Calculated properties

Within LAK on r2SCAN geometries, an O atom (bonded to 2 In and 1 Zn; 3.50 Å from the defect) at an O vacancy holding two H (charge 0; as two H on metals; the missing O was bonded to 2 In and 2 Zn; nearest metals In at 1.9 Å, In at 2.2 Å, Zn at 2.3 Å, Zn at 2.3 Å and Ga at 3.4 Å) in low-density a-InGaZnO4 model with ρ = 5.24 g·cm⁻³ (remark: such values missed their lab check; a learned potential made the glass) is found to have an oxygen-17 quadrupolar coupling C_Q of 4.93 MHz.